We ran r2SCAN with HSE06 band edges on the point defect Ga(Pb) in rhombohedral Pb2ZrTiO6 (space group R3m) (substitutional 3a site bonded to 9 O, mean bond length at the site 2.77 Å, atoms exchanged with the pure elemental phases) (remark: not checked against measurements) and found that its formation energy with Fermi level in mid gap is 0.46 eV and its most stable charge with Fermi level in mid gap is 1 e.

When a free pair of neutral niobium and silver atoms (lowest state found, a positive value means Ag is the positive end of the dipole) is calculated with scalar-relativistic r2SCAN, the dipole moment (0.7 Å apart) is -4.43 D, the dipole moment (0.8 Å apart) is -3.97 D, the dipole moment (0.9 Å apart) is -4.30 D, the dipole moment (1 Å apart) is -4.74 D, the dipole moment (1.1 Å apart) is -5.07 D and the dipole moment (1.2 Å apart) is -5.24 D.

When the point defect Ga(C) in 4H-SiC (space group P63mc) (4H, C(h) site, charge state +1, 2 unpaired electrons, free-carrier scattering neglected, defect concentration 1×10²⁰ cm⁻³, directionally averaged) is calculated with r2SCAN + T-matrix and Boltzmann transport (remark: this method missed its lab check on dopants that give free carriers; the defect's scattering is probably a little low; leaves out scattering by the defect's spin or reorientation), the lattice thermal conductivity at 300 K (with only the defect's force-constant change) is 166 W/(m K).

We ran r2SCAN meta-GGA on a freestanding 1.17-nm-thick (110)-oriented thin film of cubic Ta (space group Im-3m) (5 atomic layers thick, top surface covered by an ordered nitrogen overlayer at 6.5 atoms nm⁻², T = 300 K, current ∥ [1-1-1]) (remark: not checked against measurements) and found that its ballistic conductance per width (Fermi level shifted by -0.2 eV) is 16.0 G₀/nm, its ballistic conductance per width (Fermi level shifted by -0.1 eV) is 15.3 G₀/nm, its ballistic conductance per width (Fermi level shifted by +0.1 eV) is 14.6 G₀/nm and its ballistic conductance per width (Fermi level shifted by +0.2 eV) is 14.7 G₀/nm.

We ran transition-state theory on optB88-vdW//r2SCAN+rVV10 (no better than guessing on published processes) on the initial uptake of tricarbonyl(1,3-cyclohexadiene)ruthenium after the inhibitor bis(dimethylamino)dimethylsilane (100 Pa; a full layer wherever it stays) on bare TiN(100) compared with a-Si3N4 terminated by 4.3 NH2 and 4.3 NH groups per nm² (P_prec = 10 Pa) (remark: r2SCAN+rVV10 missed its lab check on sticking probabilities; first steps on ideal surfaces, not a film's selectivity; one patch of a glass that a learned potential made; the slab has a lower form; this approach missed its lab check on selectivity; uptake on TiN(100) is rough) and found that its log10 of the uptake rate on TiN(100) over that on Si3N4 (150 °C) is -9.8 and its log10 of the uptake rate on TiN(100) over that on Si3N4 (250 °C) is -8.4.

When the Si(NH2) + NH2 dissociation channel of the isolated Si(NH2)2 molecule is calculated with CCSD(T)//ωB97X-D3(BJ) (remark: not checked against measurements), the bond dissociation energy at 0 K is 4.25 eV.

When the reaction acac* + HI* → Hacac* + I* on Ni(111) (Hacac: acetylacetone (enol), acac: acetylacetonate) is calculated with harmonic transition-state theory on r2SCAN+rVV10//rev-vdW-DF2 (remark: the same calculation in rev-vdW-DF2 missed its lab check on barriers), the log10 of the forward rate constant in s⁻¹ (200 °C, per site at unit coverages) is 12.2, the log10 of the forward rate constant in s⁻¹ (300 °C, per site at unit coverages) is 12.3, the log10 of the forward rate constant in s⁻¹ (400 °C, per site at unit coverages) is 12.4 and the log10 of the backward rate constant in s⁻¹ (300 °C, per site at unit coverages) is 0.2.

When the surface reaction BHN(C(CH3)(NCH3))(CH3)(ads) → Me-amd(ads) + BH(ads) on Cu(111) (Me-amd: N,N'-dimethylacetamidinate) is calculated with RPBE//rev-vdW-DF2, the activation barrier from the adsorbed reactant is 1.30 eV.

When one H2O molecule in amorphous SiO2 of ordinary density, built by bond switching (at one cell's lowest site, centred 2.93 Å from the nearest atom of the undisturbed glass, closest contact H to O 2.04 Å, at rest) is calculated with r2SCAN+rVV10 (remark: the glass is a bond-switching model), the Bader charge of the molecule is 0.00 e, the longest bond length in the molecule is 0.970 Å, the largest displacement of an atom of the glass is 0.10 Å and the strain energy of the glass is 0.06 eV.

We ran HSE06 on r2SCAN+rVV10 geometries on Lu/Ta-codoped Hf0.5Zr0.5O2 in the antipolar Pbca phase, 6.25 cation% Lu and 6.25 cation% Ta (fully relaxed, single Hf14Zr14Lu2Ta2O64 SQS) (remark: not checked against measurements) and found that its calculated band gap (counting any defect levels) is 5.34 eV.

We ran HSE06 hybrid DFT on vanadium on Mo's site in free-standing monolayer MoS2 (2H) under 4% biaxial tension (remark: such sites, shapes and spins missed their lab check) and found that its distance from the V atom to its nearest neighbour, S (charge -1) is 2.37 Å and its Bader charge of the V atom (charge -1) is 1.51 e.

When Sn-substituted Pca2₁ HfO2, 25% of cation sites (unstressed, one Hf24Sn8O64 special quasi-random structure, single-domain, long axis labelled 1, positive 3 along the polarization relative to the fluorite parent phase) is calculated with DFT-LDA (remark: not checked against measurements), the piezoelectric constant d33 is -3.9 pm/V, the piezoelectric constant d31 is -7.9 pm/V, the piezoelectric constant d32 is -0.6 pm/V, the piezoelectric constant d15 is -5.5 pm/V, the piezoelectric constant d24 is 4.1 pm/V and the piezoelectric constant d33,f of a clamped film (along c) is -5.67 pm/V.